Simulation summary

HSE gives an Au-for-Pd substitution (Au_Pd) in atokite (SnPd3) (substituted fraction x = 1/24) (remark: doubtful: it includes the strain energy of another functional's geometry) a substitution energy of 0.53 eV.